- hafnon (HfSiO4), B–Y defect pair (B_Si–Y_Hf), net charge -1, electron spin 1/2, roughly Cs local symmetry: DFT-HSE06 total spin-up minus spin-down population of the B atoms -0.01 electrons, total spin-up minus spin-down population of the Hf atoms 0.00 electrons, total spin-up minus spin-down population of the O atoms 1.00 electrons, total spin-up minus spin-down population of the Si atoms 0.00 electrons, total spin-up minus spin-down population of the Y atoms 0.01 electrons
- ZrO2 in the tetragonal P42/nmc phase with 6.25% barium and 12.5% niobium substitution on the cation sublattice, unstressed, disorder represented by a single Zr26Nb4Ba2O64 quasirandom cell: DFT-HSE06 (remark: not checked against measurements; the tetragonal cell is distorted, and is tetragonal only on average) smallest pseudocubic lattice constant 5.104 angstrom, median of the three pseudocubic lattice parameters 5.198 angstrom, largest of the three pseudocubic cell lengths 5.440 angstrom
- Ir [Fm-3m], step along [1-10] on the (110) surface, unreconstructed, one layer high, from the vicinal (5 5 -1) surface with terraces 9.6 Å wide, mean over the Ir atoms with 7 neighbours within 3.25 Å: DFT-PBEsol outward displacement from the bulk position normal to the vicinal surface -0.15 angstrom, average change from bulk in the lengths of bonds to neighboring atoms -2.4 %, centroid of the occupied d-projected DOS with respect to E_F -2.95 eV
- polar orthorhombic ZrO2 (space group Pca2_1) with 3.12% of the cations replaced by Ba and 3.12% by Mo, fully relaxed, one Zr30BaMoO64 special quasirandom structure (SQS), single-domain, x_1 along the long axis and x_3 along P, with P referenced to fluorite: r2SCAN+rVV10 (remark: not checked against measurements) C44 80 GPa, C55 76 GPa, C66 111 GPa
- reaction in water in which ClO⁻ oxidizes the Ge-H bond of GeH2(SiH3)-H (a molecular model of SiGe), one-step oxidation pathway at c_etchant = 1 M, model with 3 additional explicit H₂O: r2SCAN-D4/SMD//B3LYP-D4 (remark: this method missed its lab check; B3LYP-D4 and ωB97M-V disagree, so the saddle may be misplaced; only the oxidant's O transfer was searched, and its Cl transfer may be much faster; ωB97M-V's barriers for Ge and SiGe are far above those from measured etch rates) largest free energy barrier at 25 °C measured from the reactants or any preceding minimum 77.5 kJ mol⁻¹, log10 of the Eyring rate constant per bond (s⁻¹) at 25 °C and 1 M etchant -0.8
- monoclinic HfO2, In–Zr defect pair (In_Hf–Zr_Hf), charge +1, spin 1, about C1 symmetry, nucleus: In with 6 O at 2.08 to 2.33 Å, part of the defect, 2.2 Å from the atom with the most spin: PBEsol on HSE06 geometries (remark: the isotropic part lacks core polarization) ¹¹⁵In isotropic hyperfine constant -76.7 MHz, anisotropic ¹¹⁵In hyperfine interaction constant b (A∥ = a + 2b) 1.55 MHz
- surface reaction AlH(CH3)2Cl(ads) + NiCl(ads) → AlH(CH3)Cl(ads) + Ni(CH3)Cl(ads) on Al-terminated Ni2Al3(10-11): harmonic transition-state theory on optB88-vdW//rev-vdW-DF2 (remark: the same calculation in rev-vdW-DF2 missed its lab check on barriers) log10 of the forward rate constant in site⁻¹ s⁻¹ at 200 °C and unit coverages 2.7, log10 of the forward rate constant in site⁻¹ s⁻¹ at 300 °C and unit coverages 4.3, log10 of the forward rate constant in site⁻¹ s⁻¹ at 400 °C and unit coverages 5.4, log10(k_rev/s⁻¹) at 300 °C, per site at unit coverages 3.5
- atomic H adsorbed on Al/Co-terminated CoAl(110) precovered with 7.7 CH3 per nm², 0.91 nm² cell: RPBE//rev-vdW-DF2 (remark: the same calculation in rev-vdW-DF2 missed its lab check on clean surfaces) formation energy relative to H2(g) -0.31 eV, change in adsorption energy relative to the clean surface (positive = weaker binding) 0.29 eV
- cleavage of SiHCl3* into SiCl3* + H* on a δ-Ni2Si(100) slab (cell axes b < a < c) terminated by Ni and pre-covered by 5.7 Cl per nm², supercell area of 1.05 nm²: optB88-vdW//rev-vdW-DF2 (remark: the same calculation in rev-vdW-DF2 missed its lab check on clean surfaces' barriers) activation barrier relative to the adsorbed reactant 0.18 eV, transition-state level on the energy profile, with the gas-phase reactant as zero -0.75 eV, change in apparent activation energy relative to the clean surface, both measured from the gas phase 0.73 eV
- the reaction Sc(MeCp)* → Sc(cyclo[C(CH2)CHCHCHCH])* + H* on Sc/Si-terminated ScSi(010) (axes c < a < b): r2SCAN+rVV10//rev-vdW-DF2 (remark: this method puts whole depositions too far uphill) energy change of the surface reaction, each species adsorbed on its own -0.36 eV
- F diffusion into the Co/Si-terminated CoSi(100) surface, adsorbed fluorine at 5.1 atoms per nm² (4 per cell), only the most loosely bound atom leaving the adlayer, from its most favorable surface site to its most favorable site at most 2.15 Å below the surface: BEEF-vdW on rescaled rev-vdW-DF2 geometries (remark: not checked against measurements; the saddle leads to a state with another adatom moved) overall electronic energy barrier (w/o ZPVE) 4.80 eV
- β-Ga2O3, C–Sn defect pair (C_O–Sn_Ga), charge 0, spin 1/2, on the Ga site with 6 O at a mean 2.00 Å and the O site with 3 Ga at a mean 1.87 Å, about Cs symmetry, nucleus: Ga with 6 O at 1.95 to 2.11 Å, 3.36 Å from the atom with the most spin: DFT-HSE06 (remark: this charge is never the stable one; the isotropic part lacks core polarization) gallium-69 contact hyperfine constant -8.08 MHz, b(⁶⁹Ga) (axial hf term, A∥ = a + 2b) 0.35 MHz